According to LAK on r2SCAN geometries, an H atom (neighbours Zn at 1.66 Å (which has 3 O), Zn at 1.76 Å (3 O); nearest O at 2.79 and 2.80 Å) at an O vacancy holding one H (charge +1; as H on metal; the missing O was bonded to 1 In and 3 Zn; nearest metals Zn at 1.9 Å, Zn at 1.9 Å, Zn at 2.3 Å, In at 2.4 Å and Ga at 3.6 Å) in InGaZnO4 (amorphous, quench rate = 270 K/ps) (remark: such values missed their lab check, which had only other elements; a learned potential made the glass) has a C_Q(²H) of 0.055 MHz and an asymmetry ηQ of the quadrupole coupling tensor of 0.60.